Calculated properties

The (1 1 0) facet of Ba2IrO6 (Fm-3m) (11.4 Å film) was studied in DFT (r2SCAN), where its density of states within about 0.2 eV of the Fermi level equals 0.750 states/eV per atom. Within r2SCAN+D3(BJ), Nb3Te2 (I4/mmm) is found to have a density of states within about 0.2 eV of the Fermi level of 0.468 states/eV per atom. Within DFT (r2SCAN), the (10-10) surface of Y6Ga2Al (P-62m) (6.7 Å film) is found to have a density of states within about 0.2 eV of the Fermi level of 1.197 states/eV per atom. Within LDA (VWN), a (001)-oriented film of TiPSe (about 12 Å thick (on the ordered crystal's own axes), with Te for the outermost Se) is found to have a density of states within about 0.2 eV of the Fermi level of 0.360 states/eV per atom. The (100) surface of Hf4RhPd (Cmmm) (9.2 Å film) was studied in DFT (r2SCAN), where its density of states within about 0.2 eV of the Fermi level equals 0.711 states/eV per atom. Within DFT (r2SCAN), the (0 1 0) facet of Co2PtNi4 (Imm2) (3.5 Å film) is found to have a density of states within about 0.2 eV of the Fermi level of 0.961 states/eV per atom, a spin polarisation near the Fermi level of -69.16 % and a largest spin moment on one atom of 2.141 μB. A freestanding sheet of TaWS3Te (Cm) (1 layer) was studied in HSE06+D3(BJ), where its density of states within about 0.2 eV of the Fermi level equals 0.373 states/eV per atom. The (1 1 0) facet of Ir3Rh5 (P4/mmm) (9.5 Å film) was studied in hybrid DFT (HSE06) (remark: doubtful), where its density of states within about 0.2 eV of the Fermi level equals 0.857 states/eV per atom. CaRuCoAs2 (I-4m2) was studied in DFT-PBEsol, where its density of states within about 0.2 eV of the Fermi level equals 0.451 states/eV per atom, its shear modulus (Hill average) equals 36.82 GPa, its Young's modulus (Hill average) equals 93.67 GPa, its elastic constant C11 equals 197.3 GPa, its elastic constant C12 equals 88.59 GPa and its elastic constant C13 equals 63.61 GPa. Within DFT-PBEsol, the (1 0 0) facet of SrMg2Rh2 (P4/mbm) (7.8 Å film) is found to have a density of states within about 0.2 eV of the Fermi level of 0.701 states/eV per atom. Co4Al5Si (C2/m) was studied in hybrid DFT (HSE06), where its density of states within about 0.2 eV of the Fermi level equals 0.386 states/eV per atom. The (0 0 1) facet of LaZn2In (Pmma) (15.3 Å film) was studied in r2SCAN+SOC, where its density of states within about 0.2 eV of the Fermi level equals 0.469 states/eV per atom. The (101) surface of Ti5Rh4Pt (P4/mmm) (5.7 Å film) was studied in DFT (r2SCAN), where its density of states within about 0.2 eV of the Fermi level equals 1.113 states/eV per atom. YZn2Ga2 (P4/nmm) was studied in hybrid DFT (HSE06), where its density of states within about 0.2 eV of the Fermi level equals 0.196 states/eV per atom. Within r2SCAN+SOC, the (100) surface of BaAu2GaGe (P4/nmm) (9.2 Å film) is found to have a density of states within about 0.2 eV of the Fermi level of 0.549 states/eV per atom. Within DFT (r2SCAN), the (100) surface of Ca6ZnAl (I4/mmm) (10.5 Å film) is found to have a density of states within about 0.2 eV of the Fermi level of 0.715 states/eV per atom.